Within PBEsol+DMFT, tetragonal Mn$_{2}$Ti$_{2}$CSi$_{2}$ (space group I4/mmm) is found to have a largest lasting moment of a d shell in the paramagnet of 0.721 μB, a largest instantaneous moment of a d shell of 1.963 μB and a mass enhancement of the quasiparticles of 1.774.
Within HSE06+D3, triclinic C$_{6}$Al$_{2}$Cl$_{10}$N$_{2}$S$_{4}$ (space group P$\bar{1}$) is found to have a theoretical band gap of 1.5 eV.
B5PBi2Sb2 (space group Imm2) was studied in mBEEF, where its formation energy equals 0.5 eV/atom.
tetragonal Rh$_{3}$Ni$_{3}$Ru$_{2}$Al$_{8}$ (space group P4/mmm) was studied in PET-OMat-S (machine-learned potential), where its elastic constant C44 equals 116.4 GPa, its Poisson's ratio (Hill average) equals 0.282, its longitudinal speed of sound in a polycrystal equals 6.490 km/s, its transverse speed of sound in a polycrystal equals 3.575 km/s and its elastic Debye temperature equals 504.6 K.